Simulation summary

P42/mnm MgF2(100) on Pnma GaO2H(100) / r²SCAN+rVV10 with HSE06 band edges / valence offset (film less substrate) -2.48 eV / conduction offset (film less substrate) 1.63 eV
hexagonal ZnS(101̄0) [4H polytype]/Cu₂CdGeS₄(010) stack / r²SCAN+rVV10 with HSE06 band edges / valence offset (film less substrate) -0.703 eV / conduction offset (film less substrate) 1.04 eV
TiAl(101) on Al2O3(01−12) (corundum structure) / r²SCAN+rVV10 (remark: this method failed a lab check: a work of adhesion's change between two substrates) / work of separation 1.66 J/m² / work of adhesion (at most twice the metal's surface energy) 1.66 J/m² / contact angle 101 degrees
MoP₂(010) on top of NiB(111) / r²SCAN+rVV10 / work of separation 1.79 J/m² / shortest distance across 2.08 Å / contact potential -0.380 eV